{"compound": "orthorhombic yttrium monoaluminate", "system": "-1.2% uniaxial strain along [100]", "method": "GGA-PBEsol", "E_strain [meV atom⁻¹]": 1.089, "longitudinal stress in uniaxial tension (+) or compression (−) [GPa]": -2.874}
{"compound": "10H-zinc monosulfide", "space_group": "P6_3mc", "system": "-1.6% biaxial strain in the (0001) plane", "method": "SevenNet-l3i5 (machine-learned potential)", "E_strain [meV atom⁻¹]": 4.626, "avg. in-plane stress (+ = tension) [GPa]": -2.336}
{"compound": "Al1 Ga1 N3 Sc1", "space_group": "I4mm", "system": "+4.5% biaxial strain in the (110) plane, other dimensions held", "method": "PET-MAD-S 1.6+D3(BJ) (machine-learned potential)", "E_strain [meV atom⁻¹]": 56.23, "avg. in-plane stress (+ = tension) [GPa]": 17.98}
{"compound": "Al1 As1 Ga2 P2", "space_group": "I-4m2", "system": "-2.25% biaxial strain in the (001) plane, other dimensions held", "method": "PET-OMAD-S (machine-learned potential)", "E_strain [meV atom⁻¹]": 11.79, "avg. in-plane stress (+ = tension) [GPa]": -4.197}
{"compound": "Be1 Mg2 S3", "space_group": "Cc", "system": "+1.5% shear strain between [010] and [001]", "method": "r2SCAN+D3(BJ)", "E_strain [meV atom⁻¹]": 0.507, "τ [GPa]": 0.561}
{"compound": "hexagonal magnesium boronitride", "system": "-0.5% biaxial strain in the (11-20) plane", "method": "r²SCAN", "E_strain [meV atom⁻¹]": 0.433, "avg. in-plane stress (+ = tension) [GPa]": -1.006}
{"compound": "BeTe", "space_group": "F-43m", "system": "+0.5% uniaxial strain along [001]", "method": "GFN1-xTB (tight binding)", "E_strain [meV atom⁻¹]": 0.173, "longitudinal stress in uniaxial tension (+) or compression (−) [GPa]": 0.527}
{"compound": "MgZnSSe", "space_group": "R3m", "system": "+3% biaxial strain in the (10-10) plane", "method": "CHGNet 0.3.0 (machine-learned potential)", "E_strain [meV atom⁻¹]": 7.370, "avg. in-plane stress (+ = tension) [GPa]": 1.707}
{"compound": "Cu1 In1 S1 Se1", "space_group": "I2_12_12_1", "system": "-1.5% uniaxial strain along [001]", "method": "CHGNet 0.3.0 (machine-learned potential)", "E_strain [meV atom⁻¹]": 0.211, "longitudinal stress in uniaxial tension (+) or compression (−) [GPa]": -0.198}
{"compound": "zinc-blende HgSe", "space_group": "F-43m", "system": "-3% biaxial strain in the (111) plane, other dimensions held", "method": "Stillinger-Weber (force field)", "E_strain [meV atom⁻¹]": 19.63, "avg. in-plane stress (+ = tension) [GPa]": -3.932}
{"compound": "Cd2Zn3S2Se3", "space_group": "R3m", "system": "+2% biaxial strain in the (11-20) plane", "method": "GGA-PBEsol", "E_strain [meV atom⁻¹]": 6.242, "avg. in-plane stress (+ = tension) [GPa]": 2.137}
{"compound": "AlGaN2", "space_group": "R3m", "system": "-1.6% biaxial strain in the (0001) plane", "method": "GGA-PBEsol", "E_strain [meV atom⁻¹]": 8.362, "avg. in-plane stress (+ = tension) [GPa]": -7.854}
{"compound": "ilmenite-type zinc tin trioxide", "space_group": "R-3", "system": "+2.4% uniaxial strain along [0001]", "method": "optB88-vdW", "E_strain [meV atom⁻¹]": 3.287, "longitudinal stress in uniaxial tension (+) or compression (−) [GPa]": 3.907}
{"compound": "chalcopyrite CGSe", "system": "+2.25% biaxial strain in the (110) plane, other dimensions held", "method": "r2SCAN+D3(BJ)", "E_strain [meV atom⁻¹]": 11.05, "avg. in-plane stress (+ = tension) [GPa]": 3.488}
{"compound": "fluorite-type strontium dichloride", "space_group": "Fm-3m", "system": "-3% biaxial strain in the (001) plane", "method": "PET-MAD-S 1.6+D3(BJ) (machine-learned potential)", "E_strain [meV atom⁻¹]": 14.62, "avg. in-plane stress (+ = tension) [GPa]": -2.905}
{"compound": "Ga1 Ir1 Mg1 Ti1", "space_group": "F-43m", "system": "+1% uniaxial strain along [111]", "method": "r²SCAN", "E_strain [meV atom⁻¹]": 1.187, "longitudinal stress in uniaxial tension (+) or compression (−) [GPa]": 2.683}
{"compound": "ZnO (zinc monoxide)", "space_group": "R3m", "system": "+4.5% uniaxial strain along [0001], other dimensions held", "method": "GGA-PBEsol", "E_strain [meV atom⁻¹]": 14.33, "longitudinal stress in uniaxial tension (+) or compression (−) [GPa]": 9.855}
{"compound": "Cd3 S1 Te3 Zn1", "space_group": "Pmm2", "system": "+2% uniaxial strain along [001]", "method": "r²SCAN", "E_strain [meV atom⁻¹]": 1.071, "longitudinal stress in uniaxial tension (+) or compression (−) [GPa]": 0.575}
{"compound": "hexagonal dilithium peroxide", "system": "-1% uniaxial strain along [11-20]", "method": "GGA-PBEsol", "E_strain [meV atom⁻¹]": 0.515, "longitudinal stress in uniaxial tension (+) or compression (−) [GPa]": -1.569}
{"compound": "Ge2 N2 O1", "space_group": "Cmc2_1", "system": "-0.8% biaxial strain in the (001) plane", "method": "r²SCAN", "E_strain [meV atom⁻¹]": 1.129, "avg. in-plane stress (+ = tension) [GPa]": -1.643}
{"compound": "In1 K1 S1", "space_group": "P2_1/m", "system": "+1% biaxial strain in the (001) plane", "method": "GGA-PBEsol", "E_strain [meV atom⁻¹]": 0.478, "avg. in-plane stress (+ = tension) [GPa]": 0.259}
{"compound": "Ca2 In2 S5", "space_group": "P-3m1", "system": "-1.6% biaxial strain in the (0001) plane", "method": "r2SCAN+D3(BJ)", "E_strain [meV atom⁻¹]": 4.122, "avg. in-plane stress (+ = tension) [GPa]": -1.692}
{"compound": "MgCd2Hg2Te5", "space_group": "R3m", "system": "+2% biaxial strain in the (0001) plane", "method": "r²SCAN", "E_strain [meV atom⁻¹]": 6.178, "avg. in-plane stress (+ = tension) [GPa]": 1.379}
{"compound": "Al2 As4 In4 N1 Sb1", "space_group": "Pm", "system": "+1% uniaxial strain along [100]", "method": "r2SCAN+SOC", "E_strain [meV atom⁻¹]": 0.608, "longitudinal stress in uniaxial tension (+) or compression (−) [GPa]": 0.791}